Simulation summary

a (10-10)-oriented Mg<sub>2</sub>Er Laves phase surface (terminated by half a layer of Mg over 2 Mg and Er<sub>2</sub>Mg) was studied in r²SCAN, where its mean in-plane tensile surface stress equals 0.6 N/m.